Computed values

r2SCAN+rVV10 gives the reaction SiH3CH3(g) → SiH2CH3* + H* (dissociative adsorption) at two neighbouring rebonded atoms at a step's foot (bare Si and bare Si) on stepped silicon (001)-(2×1) surface, rebonded SB edge structure, all other surface sites capped by H (surface supercell of 4.73 nm²) (remark: the saddle may be that of another motion) a ZPE(TS) − ZPE(adsorbed state) of -0.03 eV and a ZPE contribution to the saddle-point energy relative to the separated reactants of -0.02 eV.